Relaxed structures from a DFT study of Rh at the Σ11 (332)[1-10] symmetric tilt grain boundary in bcc Mo

They can include metastable forms and reference structures, such as a clean host or a free molecule. Learned potentials proposed many of the starting structures, and made any amorphous part.

A periodic cell (Mo151Rh), relaxed in r2SCAN with the first 24 atoms held:
152
Lattice="8.9117 5.225 0 -8.9117 5.225 0 0 0 25.9668" pbc="T T T"
Mo 0 1.098 0.653
Mo -4.456 6.323 0.653
Mo 0 6.323 0.653
Mo 4.456 6.323 0.653
Mo -6.684 4.911 0.96
Mo -2.228 4.911 0.96
Mo 2.228 4.911 0.96
Mo 6.684 4.911 0.96
Mo -4.456 3.46 1.868
Mo 0 3.46 1.868
Mo 4.456 3.46 1.868
Mo 0 8.685 1.868
Mo 0 0.848 24.099
Mo -4.456 6.073 24.099
Mo 0 6.073 24.099
Mo 4.456 6.073 24.099
Mo -2.228 2.299 25.007
Mo 2.228 2.299 25.007
Mo -2.228 7.524 25.007
Mo 2.228 7.524 25.007
Mo -4.456 3.711 25.314
Mo 0 3.711 25.314
Mo 4.456 3.711 25.314
Mo 0 8.936 25.314
Mo -2.229 2.025 2.455
Mo 2.228 2.025 2.455
Mo 2.227 7.25 2.455
Mo -2.228 7.25 2.456
Mo 0 0.582 3.151
Mo -4.456 5.806 3.151
Mo 0.001 5.806 3.151
Mo 4.457 5.805 3.152
Mo -6.683 4.395 3.788
Mo -2.227 4.395 3.788
Mo 2.228 4.395 3.787
Mo 6.685 4.395 3.787
Mo -4.456 2.962 4.496
Mo 0 2.961 4.495
Mo 4.456 2.961 4.496
Mo 0 8.187 4.496
Mo -2.224 1.536 5.146
Mo 2.23 1.535 5.144
Mo -2.224 6.76 5.144
Mo 2.23 6.761 5.146
Mo 0.002 0.104 5.823
Mo -4.455 5.329 5.823
Mo 0.002 5.33 5.824
Mo 4.457 5.329 5.823
Mo -2.225 3.902 6.495
Mo 2.228 3.902 6.498
Mo -2.224 9.127 6.498
Mo 2.229 9.126 6.495
Mo 0.006 2.473 7.167
Mo -4.452 7.703 7.155
Mo 0.004 7.698 7.167
Mo 4.461 7.698 7.165
Mo 2.229 6.263 7.849
Mo 6.69 6.263 7.848
Mo -6.681 6.266 7.851
Mo -2.226 6.268 7.85
Mo -4.452 4.845 8.491
Mo -0.004 4.845 8.502
Mo 4.46 4.839 8.495
Mo 0.014 10.069 8.502
Mo -2.229 3.409 9.198
Mo 2.234 3.402 9.212
Mo -2.223 8.628 9.21
Mo 2.24 8.633 9.199
Mo 0.008 2 9.837
Mo -4.452 7.222 9.81
Mo 0.002 7.225 9.837
Mo 4.462 7.195 9.827
Mo 2.232 5.763 10.541
Mo 6.691 5.763 10.539
Mo -6.638 5.802 10.574
Mo -2.262 5.803 10.572
Mo -4.449 4.312 11.096
Mo -0.019 4.348 11.098
Mo 4.464 4.306 11.108
Mo 0.031 9.572 11.098
Mo -2.245 2.912 12.044
Mo 2.255 8.138 12.045
Mo 2.181 2.871 12.132
Mo -2.17 8.099 12.131
Mo -0.004 1.504 12.325
Rh -4.451 6.665 12.314
Mo 0.011 6.729 12.325
Mo 4.459 6.719 12.328
Mo 4.454 4.124 13.62
Mo -4.457 4.169 13.615
Mo 0 4.158 13.621
Mo 0 9.384 13.62
Mo -6.661 5.586 13.953
Mo -2.249 5.586 13.954
Mo 2.23 5.569 13.982
Mo 6.682 5.568 13.982
Mo 0.011 1.801 14.834
Mo -4.457 7.015 14.826
Mo -0.013 7.026 14.833
Mo 4.456 7.011 14.834
Mo -2.232 3.23 15.421
Mo 2.237 3.209 15.436
Mo -2.239 8.435 15.435
Mo 2.23 8.454 15.421
Mo -4.456 4.67 16.126
Mo -0.004 4.664 16.126
Mo 4.456 4.657 16.122
Mo 0.004 9.889 16.126
Mo -6.681 6.07 16.764
Mo -2.232 6.071 16.764
Mo 2.225 6.067 16.762
Mo 6.684 6.067 16.762
Mo 0.001 2.275 17.469
Mo -4.455 7.509 17.478
Mo 0 7.501 17.469
Mo 4.457 7.501 17.465
Mo -2.228 3.696 18.119
Mo 2.227 3.7 18.123
Mo -2.228 8.925 18.122
Mo 2.226 8.921 18.119
Mo -4.456 5.123 18.799
Mo -0.001 5.122 18.799
Mo 4.456 5.126 18.8
Mo 0.001 10.347 18.799
Mo -2.229 1.324 19.469
Mo 2.227 1.321 19.473
Mo -2.228 6.545 19.473
Mo 2.228 6.549 19.47
Mo -4.457 2.747 20.142
Mo -0.001 2.747 20.143
Mo 4.455 2.745 20.141
Mo -0.001 7.971 20.143
Mo -6.683 4.173 20.821
Mo -2.228 4.173 20.821
Mo 2.228 4.173 20.823
Mo 6.684 4.172 20.822
Mo -0.002 0.369 21.471
Mo -4.457 5.592 21.472
Mo -0.001 5.593 21.471
Mo 4.454 5.593 21.469
Mo -2.228 1.798 22.178
Mo 2.228 1.798 22.178
Mo -2.227 7.023 22.178
Mo 2.228 7.023 22.178
Mo -4.457 3.204 22.816
Mo -0.001 3.204 22.817
Mo 4.455 3.203 22.817
Mo 0 8.429 22.817
Mo -6.685 4.649 23.511
Mo -2.228 4.649 23.511
Mo 2.227 4.649 23.51
Mo 6.683 4.65 23.51

A periodic cell (Mo151Rh), relaxed in r2SCAN with the first 24 atoms held:
152
Lattice="8.9117 5.225 0 -8.9117 5.225 0 0 0 25.9668" pbc="T T T"
Mo 0 1.098 0.653
Mo -4.456 6.323 0.653
Mo 0 6.323 0.653
Mo 4.456 6.323 0.653
Mo -6.684 4.911 0.96
Mo -2.228 4.911 0.96
Mo 2.228 4.911 0.96
Mo 6.684 4.911 0.96
Mo -4.456 3.46 1.868
Mo 0 3.46 1.868
Mo 4.456 3.46 1.868
Mo 0 8.685 1.868
Mo 0 0.848 24.099
Mo -4.456 6.073 24.099
Mo 0 6.073 24.099
Mo 4.456 6.073 24.099
Mo -2.228 2.299 25.007
Mo 2.228 2.299 25.007
Mo -2.228 7.524 25.007
Mo 2.228 7.524 25.007
Mo -4.456 3.711 25.314
Mo 0 3.711 25.314
Mo 4.456 3.711 25.314
Mo 0 8.936 25.314
Mo -2.229 2.004 2.448
Mo 2.227 2.002 2.449
Mo -2.229 7.227 2.449
Mo 2.226 7.228 2.447
Mo -0.002 0.557 3.156
Mo -4.457 5.782 3.155
Mo 0 5.782 3.155
Mo 4.455 5.783 3.156
Mo -6.684 4.358 3.79
Mo -2.226 4.358 3.791
Mo 2.228 4.359 3.788
Mo 6.684 4.359 3.788
Mo -4.458 2.919 4.492
Mo -0.002 2.919 4.492
Mo 4.453 2.919 4.493
Mo -0.002 8.145 4.493
Mo 2.226 1.484 5.15
Mo -2.225 1.485 5.154
Mo -2.226 6.71 5.15
Mo 2.226 6.709 5.154
Mo -0.003 0.045 5.824
Mo -4.456 5.27 5.821
Mo 0.003 5.27 5.823
Mo 4.455 5.275 5.813
Mo -2.224 3.833 6.498
Mo 2.227 3.836 6.502
Mo -2.229 9.061 6.502
Mo 2.222 9.057 6.499
Mo 0.01 2.401 7.17
Mo -4.455 7.624 7.157
Mo -0.007 7.627 7.17
Mo 4.457 7.622 7.16
Mo -6.685 6.182 7.85
Mo -2.228 6.183 7.848
Mo 2.227 6.179 7.869
Mo 6.682 6.179 7.867
Mo -4.456 4.729 8.479
Mo 0.008 4.764 8.499
Mo 4.455 4.763 8.462
Mo -0.008 9.99 8.499
Mo -2.225 3.305 9.199
Mo 2.269 3.33 9.229
Mo 2.226 8.529 9.199
Mo -2.267 8.555 9.227
Mo 0.019 1.887 9.794
Mo -4.456 7.041 9.763
Mo -0.022 7.113 9.795
Mo 4.455 7.073 9.803
Mo -6.667 5.643 10.631
Mo -2.242 5.643 10.632
Mo 2.213 5.618 10.698
Mo 6.704 5.62 10.699
Rh 4.459 4.108 10.977
Mo -4.455 4.192 11.005
Mo 0.004 4.212 11.006
Mo -0.001 9.436 11.005
Mo 0.012 1.491 12.293
Mo -4.45 6.736 12.268
Mo 0.003 6.715 12.293
Mo 4.462 6.679 12.29
Mo -2.219 2.866 12.582
Mo 2.245 2.891 12.578
Mo -2.226 8.113 12.574
Mo 2.239 8.092 12.58
Mo -4.444 4.294 13.528
Mo 0.019 4.299 13.536
Mo 4.465 4.298 13.494
Mo 0.003 9.524 13.535
Mo -6.669 5.732 14.073
Mo -2.223 5.734 14.074
Mo 2.245 5.716 14.09
Mo 6.686 5.716 14.087
Mo 0.014 1.932 14.794
Mo -4.447 7.168 14.781
Mo 0.004 7.157 14.795
Mo 4.465 7.152 14.781
Mo -2.219 3.326 15.428
Mo 2.244 3.331 15.428
Mo -2.225 8.557 15.427
Mo 2.237 8.551 15.427
Mo -4.447 4.757 16.126
Mo 0.007 4.755 16.133
Mo 4.465 4.766 16.133
Mo 0.01 9.98 16.132
Mo -6.675 6.164 16.774
Mo -2.223 6.164 16.774
Mo 2.236 6.168 16.779
Mo 6.691 6.168 16.779
Mo 0.008 2.361 17.464
Mo -4.448 7.589 17.461
Mo 0.007 7.586 17.464
Mo 4.463 7.591 17.465
Mo -2.222 3.776 18.127
Mo 2.234 3.774 18.128
Mo -2.223 8.998 18.128
Mo 2.235 9.001 18.127
Mo -4.45 5.196 18.802
Mo 0.005 5.194 18.803
Mo 4.461 5.194 18.799
Mo 0.005 10.419 18.803
Mo -2.224 1.387 19.479
Mo 2.233 1.388 19.476
Mo -2.224 6.613 19.477
Mo 2.232 6.613 19.479
Mo -4.452 2.799 20.141
Mo 0.003 2.8 20.144
Mo 4.459 2.8 20.144
Mo 0.003 8.025 20.143
Mo -6.681 4.221 20.825
Mo -2.226 4.221 20.825
Mo 2.231 4.221 20.824
Mo 6.686 4.221 20.824
Mo 0.002 0.406 21.476
Mo -4.454 5.631 21.474
Mo 0.001 5.631 21.476
Mo 4.457 5.63 21.477
Mo -2.227 1.831 22.179
Mo 2.229 1.831 22.18
Mo -2.226 7.056 22.18
Mo 2.23 7.055 22.179
Mo -4.455 3.227 22.819
Mo 0.001 3.227 22.818
Mo 4.456 3.227 22.818
Mo 0.001 8.452 22.818
Mo -6.683 4.666 23.512
Mo -2.228 4.667 23.512
Mo 2.228 4.667 23.514
Mo 6.684 4.666 23.513

A periodic cell (Mo151Rh), relaxed in r2SCAN with the first 24 atoms held:
152
Lattice="8.9117 5.225 0 -8.9117 5.225 0 0 0 25.9668" pbc="T T T"
Mo 0 1.098 0.653
Mo -4.456 6.323 0.653
Mo 0 6.323 0.653
Mo 4.456 6.323 0.653
Mo -6.684 4.911 0.96
Mo -2.228 4.911 0.96
Mo 2.228 4.911 0.96
Mo 6.684 4.911 0.96
Mo -4.456 3.46 1.868
Mo 0 3.46 1.868
Mo 4.456 3.46 1.868
Mo 0 8.685 1.868
Mo 0 0.848 24.099
Mo -4.456 6.073 24.099
Mo 0 6.073 24.099
Mo 4.456 6.073 24.099
Mo -2.228 2.299 25.007
Mo 2.228 2.299 25.007
Mo -2.228 7.524 25.007
Mo 2.228 7.524 25.007
Mo -4.456 3.711 25.314
Mo 0 3.711 25.314
Mo 4.456 3.711 25.314
Mo 0 8.936 25.314
Mo -2.229 2.024 2.455
Mo 2.228 2.023 2.454
Mo -2.229 7.246 2.452
Mo 2.226 7.248 2.453
Mo -0.001 0.579 3.152
Mo -4.457 5.804 3.151
Mo 0.001 5.804 3.151
Mo 4.457 5.803 3.152
Mo -6.682 4.391 3.787
Mo -2.228 4.39 3.791
Mo 2.227 4.392 3.788
Mo 6.685 4.392 3.784
Mo -4.457 2.957 4.494
Mo 0 2.957 4.495
Mo 4.456 2.958 4.496
Mo 0 8.183 4.496
Mo -2.226 1.531 5.148
Mo 2.227 1.531 5.146
Mo -2.225 6.759 5.137
Mo 2.233 6.757 5.146
Mo 0 0.097 5.819
Mo -4.452 5.325 5.825
Mo -0.001 5.325 5.826
Mo 4.459 5.322 5.819
Mo -2.226 3.899 6.499
Mo 2.222 3.898 6.498
Mo -2.227 9.115 6.501
Mo 2.236 9.121 6.499
Mo -0.006 2.47 7.17
Mo -4.453 7.692 7.163
Mo 0.004 7.692 7.163
Mo 4.468 7.694 7.169
Mo 6.687 6.234 7.848
Mo -6.687 6.259 7.84
Mo -2.228 6.266 7.841
Mo 2.234 6.258 7.842
Mo -4.437 4.844 8.501
Mo -0.014 4.846 8.5
Mo 4.462 4.833 8.491
Mo 0.001 10.057 8.49
Mo -2.226 3.386 9.213
Mo 2.212 3.405 9.195
Mo -2.224 8.577 9.239
Mo 2.252 8.63 9.194
Mo 0.003 1.982 9.831
Mo -4.49 7.229 9.809
Mo 0.04 7.23 9.811
Mo 4.461 7.207 9.831
Mo 6.688 5.733 10.556
Mo -6.672 5.767 10.551
Mo 2.223 5.766 10.553
Rh -2.224 5.852 10.571
Mo -4.453 4.305 11.082
Mo 0.002 4.304 11.08
Mo 4.445 4.321 11.069
Mo 0.02 9.547 11.069
Mo -2.224 2.958 11.989
Mo 2.26 2.849 12.086
Mo 2.204 8.074 12.087
Mo -0.019 1.489 12.328
Mo -4.378 6.678 12.282
Mo -0.073 6.677 12.282
Mo 4.481 6.714 12.328
Mo -2.224 8.127 12.585
Mo -4.479 4.152 13.6
Mo 0.029 4.152 13.6
Mo 4.471 4.175 13.594
Mo -0.013 9.401 13.594
Mo -6.676 5.597 13.975
Mo -2.224 5.567 13.982
Mo 2.225 5.596 13.974
Mo 6.686 5.652 14.006
Mo 0.015 1.816 14.839
Mo -4.464 7.042 14.796
Mo 0.012 7.043 14.796
Mo 4.444 7.041 14.839
Mo -2.227 3.236 15.423
Mo 2.242 3.234 15.429
Mo -2.226 8.448 15.445
Mo 2.218 8.46 15.429
Mo -4.453 4.677 16.12
Mo 0.001 4.676 16.121
Mo 4.458 4.672 16.123
Mo 0.002 9.897 16.123
Mo -6.678 6.081 16.766
Mo -2.227 6.081 16.757
Mo 2.223 6.081 16.766
Mo 6.684 6.084 16.772
Mo 0.006 2.285 17.465
Mo -4.452 7.51 17.466
Mo 0 7.51 17.465
Mo 4.455 7.51 17.466
Mo -2.227 3.706 18.12
Mo 2.23 3.707 18.119
Mo -2.228 8.932 18.122
Mo 2.227 8.933 18.12
Mo -4.452 5.13 18.795
Mo -0.001 5.131 18.796
Mo 4.456 5.131 18.801
Mo 0.002 10.356 18.801
Mo -2.227 1.334 19.47
Mo 2.228 1.33 19.47
Mo -2.227 6.554 19.473
Mo 2.228 6.554 19.471
Mo -4.457 2.753 20.142
Mo 0.001 2.752 20.142
Mo 4.454 2.75 20.14
Mo 0.001 7.976 20.141
Mo -6.682 4.178 20.82
Mo -2.228 4.18 20.823
Mo 2.228 4.178 20.82
Mo 6.685 4.177 20.821
Mo -0.001 0.372 21.47
Mo -4.457 5.598 21.47
Mo -0.001 5.597 21.471
Mo 4.455 5.597 21.47
Mo -2.227 1.801 22.178
Mo 2.229 1.801 22.178
Mo -2.227 7.028 22.178
Mo 2.228 7.026 22.179
Mo -4.457 3.206 22.816
Mo 0 3.207 22.816
Mo 4.455 3.206 22.817
Mo 0 8.431 22.817
Mo -6.685 4.651 23.511
Mo -2.229 4.651 23.511
Mo 2.228 4.65 23.511
Mo 6.683 4.651 23.512

A periodic cell (Mo151Rh), relaxed in r2SCAN with the first 24 atoms held:
152
Lattice="8.9117 5.225 0 -8.9117 5.225 0 0 0 25.9668" pbc="T T T"
Mo 0 1.098 0.653
Mo -4.456 6.323 0.653
Mo 0 6.323 0.653
Mo 4.456 6.323 0.653
Mo -6.684 4.911 0.96
Mo -2.228 4.911 0.96
Mo 2.228 4.911 0.96
Mo 6.684 4.911 0.96
Mo -4.456 3.46 1.868
Mo 0 3.46 1.868
Mo 4.456 3.46 1.868
Mo 0 8.685 1.868
Mo 0 0.848 24.099
Mo -4.456 6.073 24.099
Mo 0 6.073 24.099
Mo 4.456 6.073 24.099
Mo -2.228 2.299 25.007
Mo 2.228 2.299 25.007
Mo -2.228 7.524 25.007
Mo 2.228 7.524 25.007
Mo -4.456 3.711 25.314
Mo 0 3.711 25.314
Mo 4.456 3.711 25.314
Mo 0 8.936 25.314
Mo -2.229 2.035 2.456
Mo 2.228 2.036 2.455
Mo -2.228 7.261 2.455
Mo 2.228 7.26 2.456
Mo 0.002 0.593 3.15
Mo -4.455 5.818 3.151
Mo 0 5.819 3.151
Mo 4.455 5.817 3.15
Mo -6.684 4.413 3.786
Mo -2.227 4.413 3.788
Mo 2.228 4.412 3.787
Mo 6.684 4.412 3.789
Mo -4.454 2.982 4.496
Mo -0.001 2.982 4.495
Mo 4.457 2.982 4.494
Mo 0 8.207 4.493
Mo -2.225 1.562 5.142
Mo 2.232 1.563 5.144
Mo -2.226 6.786 5.147
Mo 2.23 6.789 5.144
Mo 0.005 0.136 5.825
Mo -4.455 5.359 5.824
Mo 0.002 5.359 5.824
Mo 4.455 5.36 5.825
Mo -6.677 3.937 6.494
Mo -2.225 3.937 6.499
Mo 2.226 3.937 6.495
Mo 6.687 3.939 6.49
Mo 0.002 2.509 7.164
Mo -4.448 7.74 7.168
Mo 0.002 7.74 7.168
Mo 4.464 7.734 7.165
Mo -6.677 6.312 7.846
Mo -2.225 6.313 7.846
Mo 2.228 6.312 7.846
Mo 6.686 6.304 7.85
Mo -4.442 4.894 8.502
Mo -0.004 4.895 8.501
Mo 4.457 4.894 8.497
Mo 0.011 10.119 8.497
Mo -2.221 3.443 9.202
Mo 2.221 3.458 9.195
Mo -2.222 8.688 9.207
Mo 2.247 8.683 9.197
Mo -0.001 2.053 9.837
Mo -4.455 7.284 9.834
Mo 0.008 7.285 9.833
Mo 4.467 7.279 9.838
Mo -6.649 5.844 10.544
Mo 2.207 5.843 10.545
Mo -2.222 5.863 10.54
Mo 6.691 5.799 10.558
Mo -4.439 4.421 11.139
Mo -0.001 4.42 11.138
Mo 4.407 4.433 11.11
Mo 0.063 9.658 11.113
Mo -2.224 2.95 12.01
Mo 2.253 2.946 11.995
Mo 2.21 8.171 11.997
Rh -2.224 8.396 12.032
Mo 0.01 1.526 12.335
Mo -4.388 6.781 12.336
Mo -0.063 6.78 12.333
Mo 4.456 6.751 12.334
Mo -4.474 4.094 13.631
Mo 0.013 4.096 13.63
Mo 4.515 4.08 13.633
Mo -0.063 9.303 13.635
Mo -2.228 5.471 13.839
Mo -6.704 5.495 13.896
Mo 2.248 5.497 13.9
Mo 6.684 5.558 13.97
Mo -0.002 1.722 14.86
Mo -4.483 6.932 14.857
Mo 0.023 6.932 14.857
Mo 4.453 6.947 14.859
Mo -2.229 3.173 15.419
Mo 2.238 3.168 15.418
Mo -2.229 8.371 15.412
Mo 2.215 8.392 15.419
Mo -4.459 4.609 16.128
Mo 0.002 4.608 16.128
Mo 4.456 4.606 16.125
Mo -0.001 9.83 16.125
Mo -6.69 6.02 16.762
Mo -2.23 6.02 16.751
Mo 2.229 6.02 16.764
Mo 6.682 6.016 16.767
Mo -0.001 2.229 17.469
Mo -4.455 7.455 17.47
Mo -0.001 7.454 17.469
Mo 4.457 7.454 17.469
Mo -2.23 3.656 18.12
Mo 2.228 3.655 18.117
Mo -2.229 8.877 18.115
Mo 2.225 8.88 18.117
Mo -4.456 5.085 18.795
Mo -0.001 5.084 18.795
Mo 4.455 5.084 18.8
Mo 0 10.309 18.799
Mo -6.685 6.513 19.471
Mo -2.229 6.513 19.47
Mo 2.227 6.513 19.47
Mo 6.683 6.514 19.471
Mo -4.458 2.717 20.145
Mo 0 2.717 20.145
Mo 4.455 2.716 20.143
Mo -0.001 7.942 20.143
Mo -6.683 4.147 20.82
Mo -2.228 4.149 20.82
Mo 2.227 4.148 20.82
Mo 6.684 4.146 20.822
Mo -0.002 0.347 21.472
Mo -4.457 5.574 21.471
Mo -0.001 5.574 21.471
Mo 4.455 5.572 21.472
Mo -2.227 1.78 22.178
Mo 2.228 1.78 22.18
Mo -2.227 7.006 22.178
Mo 2.229 7.006 22.18
Mo -4.457 3.192 22.815
Mo -0.001 3.192 22.815
Mo 4.454 3.193 22.815
Mo -0.001 8.417 22.815
Mo -6.684 4.639 23.512
Mo -2.228 4.639 23.511
Mo 2.227 4.639 23.511
Mo 6.683 4.64 23.512

A periodic cell (Mo151Rh), relaxed in r2SCAN with the first 24 atoms held:
152
Lattice="8.9117 5.225 0 -8.9117 5.225 0 0 0 25.9668" pbc="T T T"
Mo 0 1.098 0.653
Mo -4.456 6.323 0.653
Mo 0 6.323 0.653
Mo 4.456 6.323 0.653
Mo -6.684 4.911 0.96
Mo -2.228 4.911 0.96
Mo 2.228 4.911 0.96
Mo 6.684 4.911 0.96
Mo -4.456 3.46 1.868
Mo 0 3.46 1.868
Mo 4.456 3.46 1.868
Mo 0 8.685 1.868
Mo 0 0.848 24.099
Mo -4.456 6.073 24.099
Mo 0 6.073 24.099
Mo 4.456 6.073 24.099
Mo -2.228 2.299 25.007
Mo 2.228 2.299 25.007
Mo -2.228 7.524 25.007
Mo 2.228 7.524 25.007
Mo -4.456 3.711 25.314
Mo 0 3.711 25.314
Mo 4.456 3.711 25.314
Mo 0 8.936 25.314
Mo -2.229 2.019 2.452
Mo 2.229 2.021 2.455
Mo -2.229 7.246 2.458
Mo 2.227 7.246 2.456
Mo 0.002 0.578 3.155
Mo -4.458 5.801 3.15
Mo 0 5.801 3.151
Mo 4.455 5.802 3.155
Mo -6.683 4.387 3.786
Mo -2.227 4.388 3.788
Mo 2.228 4.388 3.786
Mo 6.685 4.389 3.781
Mo -4.457 2.953 4.494
Mo 0 2.952 4.492
Mo 4.461 2.954 4.498
Mo -0.006 8.18 4.498
Mo -2.227 1.524 5.148
Mo -2.227 6.749 5.15
Mo 2.236 1.528 5.154
Mo 2.223 6.754 5.154
Mo 0 0.091 5.819
Mo -4.455 5.318 5.819
Mo 0.002 5.319 5.819
Mo 4.459 5.316 5.818
Mo -2.225 3.87 6.492
Mo 2.232 3.889 6.49
Mo -2.226 9.11 6.503
Mo 2.225 9.114 6.491
Mo 0.004 2.461 7.165
Mo -4.432 7.696 7.182
Mo -0.019 7.694 7.182
Mo 4.459 7.686 7.166
Mo -2.227 6.223 7.835
Mo -6.681 6.255 7.841
Mo 2.23 6.253 7.842
Mo 6.686 6.22 7.858
Mo -4.461 4.828 8.484
Mo 0.012 4.828 8.485
Mo 4.446 4.841 8.486
Mo 0.016 10.068 8.489
Mo -2.224 3.4 9.193
Mo 2.234 3.385 9.206
Mo 2.228 8.611 9.207
Rh -2.225 8.571 9.309
Mo -0.003 1.984 9.83
Mo -4.484 7.182 9.809
Mo 0.032 7.183 9.81
Mo 4.466 7.208 9.828
Mo -2.225 5.815 10.507
Mo 6.685 5.808 10.548
Mo -6.703 5.745 10.562
Mo 2.254 5.745 10.561
Mo 4.52 4.3 11.035
Mo -0.057 9.525 11.034
Mo -4.444 4.309 11.079
Mo -0.005 4.309 11.078
Mo -2.222 2.923 12.074
Mo 2.238 2.879 12.078
Mo 2.226 8.101 12.081
Mo -0.018 1.482 12.326
Mo -4.454 6.698 12.277
Mo 0.001 6.698 12.278
Mo 4.477 6.706 12.324
Mo -2.225 8.056 12.577
Mo -4.466 4.189 13.614
Mo 0.014 4.19 13.614
Mo 4.46 4.19 13.578
Mo 0.002 9.417 13.576
Mo -6.683 5.604 14.002
Mo -2.226 5.606 14.005
Mo 2.234 5.601 13.998
Mo 6.687 5.649 14.016
Mo 0.009 1.838 14.825
Mo -4.459 7.066 14.802
Mo 0.007 7.066 14.802
Mo 4.45 7.063 14.823
Mo 2.237 3.248 15.43
Mo -2.227 3.251 15.429
Mo -2.225 8.468 15.435
Mo 2.222 8.473 15.43
Mo -4.452 4.69 16.127
Mo 0.001 4.69 16.126
Mo 4.459 4.686 16.122
Mo 0 9.911 16.122
Mo -6.681 6.094 16.767
Mo -2.227 6.094 16.762
Mo 2.227 6.095 16.766
Mo 6.684 6.095 16.768
Mo 0.005 2.296 17.466
Mo -4.451 7.523 17.463
Mo 0 7.523 17.463
Mo 4.455 7.521 17.466
Mo -2.227 3.716 18.124
Mo 2.231 3.719 18.121
Mo -2.227 8.942 18.123
Mo 2.227 8.944 18.121
Mo -4.453 5.139 18.799
Mo 0 5.139 18.799
Mo 4.457 5.14 18.801
Mo 0.001 10.365 18.801
Mo -2.228 1.341 19.471
Mo 2.228 1.338 19.471
Mo -2.227 6.563 19.472
Mo 2.228 6.563 19.471
Mo -4.457 2.759 20.144
Mo 0.001 2.759 20.143
Mo 4.454 2.758 20.141
Mo 0.002 7.984 20.142
Mo -6.683 4.184 20.822
Mo -2.227 4.185 20.824
Mo 2.228 4.184 20.822
Mo 6.684 4.184 20.821
Mo -0.001 0.377 21.471
Mo -4.457 5.603 21.47
Mo -0.001 5.602 21.471
Mo 4.455 5.602 21.471
Mo -2.227 1.805 22.179
Mo 2.228 1.805 22.178
Mo -2.228 7.032 22.178
Mo 2.228 7.03 22.179
Mo -4.457 3.209 22.817
Mo 0 3.209 22.817
Mo 4.455 3.209 22.816
Mo -0.001 8.434 22.817
Mo -6.685 4.653 23.51
Mo -2.229 4.653 23.51
Mo 2.227 4.653 23.51
Mo 6.682 4.653 23.512
